Simulation summary

r2SCAN+rVV10 predicts that a 180° domain wall lying on (101̄0) in R3c LiTaO₃ (180° X wall, ε_xx = ε_yy = +2%, z ∥ polar axis) has a Li mean bond length (domain interior) of 2.188 Å, a Ta mean bond length (domain interior) of 1.994 Å, an average bond length of Li at the domain wall of 2.215 Å, an average bond length of Ta at the domain wall of 1.989 Å, a mean bond length about Li atoms at the energy maximum along the wall-migration path of 2.173 Å and a mean bond length about Ta atoms at the energy maximum along the wall-migration path of 1.988 Å.